Computed values

r²SCAN gives VCu3Te3Se (space group R3m) a conduction-band effective mass of 2.22 m_e.
r²SCAN+D4 predicts that SbAsOSe2 (space group P21/c) has a conduction-band effective mass of 0.43 m_e.
r²SCAN+rVV10 gives BaLiSb (space group P63/mmc) a conduction-band effective mass of 0.40 m_e.
r²SCAN+D4 gives Cu3CdSeI3 (space group P-3m1) a conduction-band effective mass of 0.36 m_e.
r²SCAN predicts that Ga2InLuO6 (space group P31m) has a conduction-band effective mass of 0.30 m_e.
r²SCAN predicts that NaScAs2O7 (space group C2) has a conduction-band effective mass of 0.57 m_e.
r²SCAN predicts that baria (BaO) (space group F-43m) has a conduction-band effective mass of 0.42 m_e. In experiments on BaO (phase not stated), the electron mass is 0.86 m_e (500 to 700 K, polaron, Hall mobility).
r²SCAN+rVV10 predicts that Zn2CaAs2 (space group P-3m1) has a conduction-band effective mass of 0.21 m_e.
r²SCAN+rVV10 predicts that Hg3Cs2Se4 (space group Ibam) has a conduction-band effective mass of 0.24 m_e.
r²SCAN gives Li6CaMg2O6 (space group R-3) a conduction-band effective mass of 0.56 m_e.
r²SCAN predicts that Pb2CaLi6O6 (space group R-3) has a conduction-band effective mass of 1.13 m_e.
r²SCAN predicts that InTlBr2 (space group Pmma) has a conduction-band effective mass of 0.27 m_e.